Computed values

Substitutional arsenic on the sulfur site (AsS) (site 2 of 3) in Y3CuSiS7 (P63) (site fraction 1/14) was studied in HSE06, where its theoretical widest gap near the Fermi level equals 1.225 eV, its theoretical gap between filled and empty levels equals 0.660 eV, its net spin moment of the cell equals 1 μB and its largest spin moment on one atom equals 0.289 μB. Mg2FeGa3 (10-10) (P63/mmc) (thickness t = 13.5 Å) was studied in HSE03 (remark: doubtful), where its work function equals 3.7 eV. Substitutional aluminum on the gallium site (AlGa) (next to 3 P and 1 Sb) in In2Ga4P3Sb3 (P3m1) (6.25% Al doping) was studied in HSE12s+SOC, where its theoretical gap between filled and empty levels equals 0.059 eV. LiCoPO4 (lithium cobalt phosphate) (C2/c) was studied in PBEsol, where its theoretical gap between filled and empty levels equals 0.000 eV. Mn5Al (Cmmm) was studied in MACE-MPA-0 (machine-learned potential), where its lowest optical phonon at the zone centre (negative if imaginary) equals 93.77 cm⁻¹. Within PBEsol+SOC, KSmS2 (11-20) (R-3m) (thickness t = 4.1 Å) is found to have a density of states within about 0.2 eV of the Fermi level of 1.980 states/eV per atom, a largest spin moment on one atom of 5.117 μB and a largest orbital moment on one atom, in size of 2.075 μB. Mn3Fe3Ni4 (110) (P4/mmm) (thickness t = 5.2 Å) was studied in HSE06, where its work function equals 4.2 eV. Sc2Au4ZnGa (11-20) (R-3m) (thickness t = 11.5 Å) was studied in r2SCAN, where its work function equals 4.2 eV. Within SOGGA, K2MgH3F (100) (Immm) (thickness t = 9.9 Å) is found to have a theoretical band gap of 3.1 eV. InSbS (C2/m) was studied in HSE06+D3(BJ), where its theoretical widest gap near the Fermi level equals 1.449 eV and its theoretical gap between filled and empty levels equals 1.449 eV. BaMgAuGa2 (100) (Imm2) (thickness t = 11.1 Å) was studied in MS2 (remark: doubtful: it includes the strain energy of another functional's geometry), where its surface energy equals 0.9 J/m2. Within TM, substitutional germanium on the phosphorus site (GeP) in CaTiP2O8 (C2/m) (site fraction 1/6) (remark: doubtful) is found to have a theoretical widest gap near the Fermi level of 2.116 eV. Within PBEsol, ramsdellite titania (100) (Pnma) (thickness t = 14.1 Å) is found to have an electron affinity of 5.3 eV. When TiO2 (rutile, P42/mnm) is measured, the electron affinity is 3.9 eV (approximate). P2Se3 (diphosphorus triselenide) (P21/c) was studied in rev-vdW-DF2 (remark: doubtful: it relaxed to a cell whose proportions differ from the given one's by over 8%), where its volume equals 24 Å³/atom. In5AlAs3Sb3 (110) (Amm2) (thickness t = 8.2 Å) was studied in r2SCAN, where its work function equals 4.2 eV. Within r2SCAN, V2RuIrRh8 (C2/m) is found to have a mean distance from Ir to its 12 nearest neighbours of 2.655 Å and a mean distance from Ru to its 12 nearest neighbours of 2.651 Å. An atomically thin sheet of HfTiSnS6 (Cm) (N = 2 layers) was studied in r2SCAN+D3(BJ), where its hole mass (harmonic mean over directions) equals 0.437 m_e. Ti5In2Sn (I4/mmm) was studied in HISS, where its theoretical band gap equals 0.0 eV. Within HSE06, the (111) face of Pd2Si (palladium silicide) (Fm-3m) (thickness t = 13.1 Å) is found to have a density of states within about 0.2 eV of the Fermi level of 0.383 states/eV per atom. Substitutional bromine on the boron site (BrB) in AlB2-type titanium diboride (P6/mmm) (site fraction 1/16) was studied in WC, where its density of states within about 0.4 eV of the Fermi level equals 0.379 states/eV per atom. A neutral hafnium-on-nickel antisite defect (HfNi) in Hf4NiGe (I422) (simulation box of 24 atoms) was studied in r2SCAN, where its mean outward shift of the defect site's first shell of neighbours equals 0.111 Å and its largest shift of a host atom equals 0.125 Å. Substitutional tin on the germanium site (SnGe) in Ca3PdGa3Ge2 (P31m) (site fraction 1/6) was studied in r2SCAN, where its lattice constant a equals 6.988 Å, its lattice constant c equals 4.395 Å, its mean distance from the doped site to its 9 nearest neighbours equals 3.005 Å and its change in volume per atom equals 1.978 %. Within r2SCAN, Mg4IrPtAl2 (11-20) (P-6m2) (thickness t = 6.5 Å) is found to have a theoretical band gap of 0.0 eV. Within PET-MAD-S 1.6+D3(BJ) (machine-learned potential), a neutral tellurium-on-copper antisite defect (TeCu) in CaScCuS2Te (Cmcm) (vs. pure elements, 36 atoms/cell) (remark: doubtful: the cell, or its vacuum, may be too small for this result) is found to have a formation energy of 4.0 eV. Within PBEsol, Sc4NS (C2/m) is found to have a density of states within about 0.4 eV of the Fermi level of 0.653 states/eV per atom. Ni substituting for Co in Fe3CoP4 (Pm) (1 in 4) was studied in PBEsol (remark: doubtful: the average over energy may be far from the value at the Fermi level itself, and can even change the other way), where its spin polarisation near the Fermi level equals -9.33 %. Within vdW-DF-C09, the (001) surface of Ti8In (I4/mmm) (3.9 Å film) is found to have a density of states within about 0.2 eV of the Fermi level of 1.118 states/eV per atom. A neutral vacant zinc site (VZn) in KZnSb (P-6m2) (vs. pure elements, 24 atoms/cell) was studied in vdW-DF (remark: doubtful), where its formation energy equals 1.1 eV. A substitutional gold dopant (AuFe) in fcc iron (Fm-3m) (site fraction 1/27) was studied in LDA (VWN), where its density of states within about 0.4 eV of the Fermi level equals 1.425 states/eV per atom, its spin polarisation near the Fermi level equals -41.16 %, its net spin moment of the cell equals 67.35 μB and its largest spin moment on one atom equals 2.614 μB. Within HISS, GdPt2In (10-10) (P63/mmc) (thickness t = 3.9 Å) is found to have a theoretical band gap of 0.0 eV. Within r2SCAN, Y6CSe3S2 (010) (C2/m) (thickness t = 17.4 Å) is found to have a work function of 2.7 eV. Within mBEEF, Ni2V2O7 (nickel pyrovanadate) (C2/m) is found to have a theoretical widest gap near the Fermi level of 1.436 eV and a theoretical gap between filled and empty levels of 1.436 eV.